{"compound": "TiPtCoCu intermetallic", "space_group": "P21/m", "method": "DFT-r2SCAN", "remark": "doubtful: the cell and its end members may not have kept one structure", "excess enthalpy over a mechanical mixture of P21/m TiPtCu2 and P21/m TiPtCo2 [meV/atom]": 77.84}